First-principles data

At the PBE level, TaAg4W3 (space group Im-3m) (remark: doubtful: the cell and its end members may not have kept one structure) shows a mixing enthalpy with respect to Im-3m Ta₅W₃ and Im-3m Ag₅W₃ of 213.7 meV per atom.